crystal; space group; system; functional; remark; isotropic part of the nitrogen-14 hyperfine tensor [MHz]; nitrogen-14 anisotropic hyperfine parameter (A∥ − a)/2 [MHz]
wurtzite AlN; P63mc; Ni on Al's site, charge +1, spin 1, about C3v symmetry, nucleus: N with 4 Al at 1.88 to 1.90 Å, 4.78 Å from the atom with the most spin, mean of 6 alike; r²SCAN on HSE06 geometries; "may be spin-contaminated; in a test radical the isotropic part was over 25% off the all-electron value"; 0.94; 0.45